DFT results

Fr2BiP2 in Fmmm was studied in HSE06, where its volume equals 44.2 A^3/atom.
Within r2SCAN, MgCdZnO3 in P3m1 (under biaxial strain of -1.5% in the (0001) plane) is found to have a volume of 13.0 A^3/atom.